Ba3La2Ge2Se4 (space group R3m) | r2SCAN+rVV10 | hyperbolic window width ΔE 0.12 eV | C* 9 | L* 53 | redness (a*) 9 | b* color value (+ yellow, − blue) 1 | minimum principal-axis plasma energy ħω_p,min 0.65 eV
Ca6 O8 Zr1 (space group Fm3̄m, no. 225), (3 1 1) facet | DFT-r2SCAN | surface formation energy 1.42 J/m2
Ga1 In1 (space group P4/mmm, no. 123), (2 0 1) facet | r2SCAN+rVV10 (remark: perhaps lowered by a distortion) | surface formation energy 0.55 J/m2
Ga1 Ge2 Sb1 Te6 (space group P3̄1c, no. 163) | strained cells' levels (r2SCAN, without spin-orbit coupling) | deformation potential constant for holes 1.6 eV
Al7 O23 P5 (space group P1, no. 1) | DFT-HSE06 | calculated band-gap energy 7.16 eV
TlGeTe2 (space group P21/c) | r2SCAN+rVV10 | shear modulus μ 10 GPa | elastic modulus (E) 26 GPa
majindeite (Mg₂Mo₃O₈) | r2SCAN+U | four-phonon scattering fraction for heat-carrying modes at 300 K from the Boltzmann transport equation with r2SCAN+U 2.0 %
Bi1 K1 Sr1 (space group Pnma, no. 62), (1 0 0) facet | r2SCAN+rVV10 | surface formation energy 0.42 J/m2